[DFT-r2SCAN] monoclinic NaNb2O5 [C2/m, #12], (100) surface plane: adsorption energy of the undissociated H2 molecule with the r²SCAN meta-GGA = -0.07 eV
[DFT-r2SCAN] monoclinic Ta2SbSe2 [P21/m, #11], (10-1) surface plane: adsorption energy of the undissociated H2 molecule with the r²SCAN meta-GGA = -0.15 eV
[DFT-r2SCAN] MgTaNbO6 [P-421m], (100) surface: adsorption energy of the undissociated H2 molecule with the r²SCAN meta-GGA = -0.14 eV
[DFT-r2SCAN] W2MoTe4 [P-1], (001) surface: adsorption energy of the undissociated H2 molecule with the r²SCAN meta-GGA = -0.48 eV
[DFT-r2SCAN] monoclinic TaNb4S4 [Pm, #6], (10-1) surface plane: adsorption energy of the undissociated H2 molecule with the r²SCAN meta-GGA = -0.50 eV
[DFT-r2SCAN] cubic LiRhZnSn [F-43m, #216], (111) surface plane: adsorption energy of the undissociated H2 molecule with the r²SCAN meta-GGA = -0.15 eV
[DFT-r2SCAN] rhombohedral Li4MgSb2 [R-3m, #166], (0001) surface plane: adsorption energy of the undissociated H2 molecule with the r²SCAN meta-GGA = -0.06 eV
[DFT-r2SCAN] triclinic Ba8Bi2O11 [P-1, #2], (-212) surface plane: adsorption energy of the undissociated H2 molecule with the r²SCAN meta-GGA = -0.10 eV
[DFT-r2SCAN] monoclinic FeCr2S4 [C2/m, #12], (20-1) surface plane: adsorption energy of the undissociated H2 molecule with the r²SCAN meta-GGA = -0.15 eV
[DFT-r2SCAN] hexagonal La3NiInS7 [P63, #173], (10-10) surface plane: adsorption energy of the undissociated H2 molecule with the r²SCAN meta-GGA = -0.13 eV
[DFT-r2SCAN] orthorhombic HfGe2 [Cmcm, #63], (131) surface plane: adsorption energy of the undissociated H2 molecule with the r²SCAN meta-GGA = -0.43 eV
[DFT-r2SCAN] monoclinic MnPt4 [P2/m, #10], (001) surface plane: adsorption energy of the undissociated H2 molecule with the r²SCAN meta-GGA = -0.19 eV
[DFT-r2SCAN] trigonal La2PtAuBi2 [P-3m1, #164], (01-14) surface plane: adsorption energy of the undissociated H2 molecule with the r²SCAN meta-GGA = -0.12 eV
[DFT-r2SCAN] Co2GeSe [Pmn21], (101) surface: adsorption energy of the undissociated H2 molecule with the r²SCAN meta-GGA = -0.13 eV
[DFT-r2SCAN] InRh12Sb10Se13 [P3], (10-11) surface: adsorption energy of the undissociated H2 molecule with the r²SCAN meta-GGA = -0.61 eV
[DFT-r2SCAN] MgGeTa2Mo2O12 [Cmmm], (100) surface: adsorption energy of the undissociated H2 molecule with the r²SCAN meta-GGA = -0.21 eV
[DFT-r2SCAN] HoGa3 [Pm-3m], (211) surface: adsorption energy of the undissociated H2 molecule with the r²SCAN meta-GGA = -0.26 eV
[DFT-r2SCAN] orthorhombic BaTiN2 [Cmce, #64], (010) surface plane: adsorption energy of the undissociated H2 molecule with the r²SCAN meta-GGA = -0.12 eV
[DFT-r2SCAN] NiCu4Al [P-6], (0001) surface: adsorption energy of the undissociated H2 molecule with the r²SCAN meta-GGA = -0.26 eV
[DFT-r2SCAN] orthorhombic CsIn3Br6 [Pnnm, #58], (001) surface plane: adsorption energy of the undissociated H2 molecule with the r²SCAN meta-GGA = -0.06 eV
[DFT-r2SCAN] hexagonal LiMgNiZn3 [P63mc, #186], (10-10) surface plane: adsorption energy of the undissociated H2 molecule with the r²SCAN meta-GGA = -0.05 eV
[DFT-r2SCAN] orthorhombic Ca2SnO4 [Pbam, #55], (111) surface plane: adsorption energy of the undissociated H2 molecule with the r²SCAN meta-GGA = -0.16 eV
[DFT-r2SCAN] monoclinic TlHf2S4 [P21/m, #11], (101) surface plane: adsorption energy of the undissociated H2 molecule with the r²SCAN meta-GGA = -0.10 eV
[DFT-r2SCAN] tetragonal Mg8TiHg7 [P4mm, #99], (108) surface plane: adsorption energy of the undissociated H2 molecule with the r²SCAN meta-GGA = -0.33 eV